PBEsol predicts that Ir2Mo5Nb [P-4m2] has an elastic modulus C33 of 513.6 GPa, an elastic modulus C44 of 87.20 GPa, a Poisson's ratio (Hill) of 0.323, a longitudinal acoustic velocity (polycrystalline average) of 5.889 km s⁻¹, an aggregate shear-wave velocity V_S of 3.013 km s⁻¹ and a Θ_D (elastic) of 404.6 K. rVV10 gives TaSn2S2Se4 [P3m1] an elastic modulus C33 of 39.22 GPa, an elastic modulus C44 of 9.47 GPa and a Poisson's ratio (Hill) of 0.272. LDA gives Al2Ca2S2Se3 [P-3m1] an elastic modulus C33 of 52.27 GPa, an elastic modulus C44 of 14.02 GPa and a Poisson's ratio (Hill) of 0.280. PBEsol predicts that LaPO4 [I4_1/a] has an elastic modulus C33 of 204.3 GPa, an elastic modulus C44 of 53.20 GPa, a Poisson's ratio (Hill) of 0.366, a longitudinal acoustic velocity (polycrystalline average) of 6.240 km s⁻¹, an aggregate shear-wave velocity V_S of 2.872 km s⁻¹ and a Θ_D (elastic) of 418.7 K. Experiment gives LaPO4 (monazite, P21/c) a Poisson's ratio of 0.28. HSE06 gives BiZnCsF6 [P312] an elastic modulus C33 of 24.58 GPa, an elastic modulus C44 of 8.39 GPa, a Poisson's ratio (Hill) of 0.364, a longitudinal acoustic velocity (polycrystalline average) of 2.809 km s⁻¹, an aggregate shear-wave velocity V_S of 1.297 km s⁻¹ and a Θ_D (elastic) of 156.7 K. PBEsol predicts that RbNa2SbO4 [I-42m] has an elastic modulus C33 of 38.92 GPa, an elastic modulus C44 of 17.78 GPa, a Poisson's ratio (Hill) of 0.295, a longitudinal acoustic velocity (polycrystalline average) of 4.045 km s⁻¹, an aggregate shear-wave velocity V_S of 2.179 km s⁻¹ and a Θ_D (elastic) of 281.5 K. PBEsol predicts that SrAl2Sb2 [R-3m] has an elastic modulus C33 of 68.00 GPa, an elastic modulus C44 of 28.55 GPa, a Poisson's ratio (Hill) of 0.260, a longitudinal acoustic velocity (polycrystalline average) of 4.344 km s⁻¹, an aggregate shear-wave velocity V_S of 2.474 km s⁻¹ and a Θ_D (elastic) of 264.8 K. HSE06 predicts that Ni2CuIn3 [P-3m1] has an elastic modulus C33 of 190.6 GPa, an elastic modulus C44 of 38.90 GPa, a Poisson's ratio (Hill) of 0.338, a longitudinal acoustic velocity (polycrystalline average) of 4.331 km s⁻¹, an aggregate shear-wave velocity V_S of 2.140 km s⁻¹ and a Θ_D (elastic) of 286.1 K. PBEsol predicts that AlHf4B2Te [P-6m2] has an elastic modulus C33 of 206.1 GPa, an elastic modulus C44 of 94.73 GPa, a Poisson's ratio (Hill) of 0.229, a longitudinal acoustic velocity (polycrystalline average) of 4.666 km s⁻¹, an aggregate shear-wave velocity V_S of 2.767 km s⁻¹ and a Θ_D (elastic) of 349.2 K. HSE06 gives Al3Ru2Ca [P4/mmm] an elastic modulus C33 of 153.0 GPa, an elastic modulus C44 of 79.39 GPa, a Poisson's ratio (Hill) of 0.208, a longitudinal acoustic velocity (polycrystalline average) of 6.379 km s⁻¹, an aggregate shear-wave velocity V_S of 3.875 km s⁻¹ and a Θ_D (elastic) of 502.3 K. PBEsol predicts that ZrSrO2Te [P4mm] has an elastic modulus C33 of 95.92 GPa, an elastic modulus C44 of 18.00 GPa, a Poisson's ratio (Hill) of 0.333, a longitudinal acoustic velocity (polycrystalline average) of 4.973 km s⁻¹, an aggregate shear-wave velocity V_S of 2.488 km s⁻¹ and a Θ_D (elastic) of 301.1 K. HSE06 predicts that GaYLa2 [P4/mmm] has an elastic modulus C33 of 78.30 GPa, an elastic modulus C44 of 37.82 GPa, a Poisson's ratio (Hill) of 0.207, a longitudinal acoustic velocity (polycrystalline average) of 3.638 km s⁻¹, an aggregate shear-wave velocity V_S of 2.212 km s⁻¹ and a Θ_D (elastic) of 235.7 K. rVV10 gives Hf3Sn2S5Se5 [P3m1] an elastic modulus C33 of 38.99 GPa, an elastic modulus C44 of 8.84 GPa and a Poisson's ratio (Hill) of 0.255. PBEsol predicts that WLiRbO4 [I-4] has an elastic modulus C33 of 22.92 GPa, an elastic modulus C44 of 7.08 GPa, a Poisson's ratio (Hill) of 0.280, a longitudinal acoustic velocity (polycrystalline average) of 2.843 km s⁻¹, an aggregate shear-wave velocity V_S of 1.571 km s⁻¹ and a Θ_D (elastic) of 196.8 K. r2SCAN+D3(BJ) gives V3S2 [I4/mmm] an elastic modulus C33 of 67.96 GPa, an elastic modulus C44 of 29.58 GPa and a Poisson's ratio (Hill) of 0.202. r2SCAN gives AlP [P4_2/mnm] an elastic modulus C33 of 174.3 GPa, an elastic modulus C44 of 39.87 GPa, a Poisson's ratio (Hill) of 0.313, an empirical-model Hv of 5.396 GPa, a longitudinal acoustic velocity (polycrystalline average) of 7.643 km s⁻¹ and an aggregate shear-wave velocity V_S of 3.988 km s⁻¹. Measurements on AlP (zincblende, F-43m) find a Knoop hardness of 500 kgf/mm² (300 K). r2SCAN gives YScO3 [R-3] an elastic modulus C33 of 222.1 GPa, an elastic modulus C44 of 76.15 GPa, a Poisson's ratio (Hill) of 0.307, a longitudinal acoustic velocity (polycrystalline average) of 7.554 km s⁻¹, an aggregate shear-wave velocity V_S of 3.984 km s⁻¹ and a Θ_D (elastic) of 562.5 K. r2SCAN gives TiTe4 [P4/mcc] an elastic modulus C33 of 67.31 GPa, an elastic modulus C44 of 13.18 GPa, a Poisson's ratio (Hill) of 0.203, a longitudinal acoustic velocity (polycrystalline average) of 3.123 km s⁻¹, an aggregate shear-wave velocity V_S of 1.905 km s⁻¹ and a Θ_D (elastic) of 201.0 K. PBEsol predicts that LuZr2NbO8 [I-4] has an elastic modulus C33 of 302.2 GPa, an elastic modulus C44 of 28.77 GPa, a Poisson's ratio (Hill) of 0.397, a longitudinal acoustic velocity (polycrystalline average) of 5.634 km s⁻¹, an aggregate shear-wave velocity V_S of 2.327 km s⁻¹ and a Θ_D (elastic) of 349.0 K. PBEsol gives Al8HfY3 [P3m1] an elastic modulus C33 of 163.3 GPa, an elastic modulus C44 of 71.77 GPa, a Poisson's ratio (Hill) of 0.191, a longitudinal acoustic velocity (polycrystalline average) of 6.245 km s⁻¹, an aggregate shear-wave velocity V_S of 3.861 km s⁻¹ and a Θ_D (elastic) of 474.4 K. r2SCAN gives AlAs [P4_2/mnm] an elastic modulus C33 of 146.7 GPa, an elastic modulus C44 of 34.30 GPa, a Poisson's ratio (Hill) of 0.349 and an empirical-model Hv of 3.538 GPa. When AlAs (F-43m) is measured, the Poisson's ratio is 0.27 and the Knoop hardness is 490 kgf/mm², or 4.81 GPa. HSE06 predicts that Ga2SbSe [P4/mmm] has an elastic modulus C33 of 114.7 GPa, an elastic modulus C44 of 31.35 GPa, a Poisson's ratio (Hill) of 0.270, a longitudinal acoustic velocity (polycrystalline average) of 4.213 km s⁻¹, an aggregate shear-wave velocity V_S of 2.366 km s⁻¹ and a Θ_D (elastic) of 279.2 K. PBEsol predicts that W3VCN3 [P3m1] has an elastic modulus C33 of 790.8 GPa, an elastic modulus C44 of 170.7 GPa, a Poisson's ratio (Hill) of 0.263, a longitudinal acoustic velocity (polycrystalline average) of 6.941 km s⁻¹, an aggregate shear-wave velocity V_S of 3.936 km s⁻¹ and a Θ_D (elastic) of 609.9 K. PBEsol gives Ni8Re [I4/mmm] an elastic modulus C33 of 345.8 GPa, an elastic modulus C44 of 152.9 GPa, a Poisson's ratio (Hill) of 0.310, a longitudinal acoustic velocity (polycrystalline average) of 5.957 km s⁻¹, an aggregate shear-wave velocity V_S of 3.124 km s⁻¹ and a Θ_D (elastic) of 471.0 K.